Computed values

| crystal | system | functional | Co–N bond distance to the ligand [Å] | shortest cobalt–water bond length [Å] | longest Co–water bond distance [Å] |
|---|---|---|---|---|---|
| aqueous-phase [Co(C2H3N)(H2O)5]2+ | octahedral, quartet, ligand bound by 1 N; ligand, in any protonation state: acetonitrile | B3LYP-D4/C-PCM with no outer waters | 2.078 | 2.114 | 2.133 |